First-principles data

Within r2SCAN, LaMoN3 in R-3 is found to have a G of 51 GPa and a Young's modulus of 136 GPa.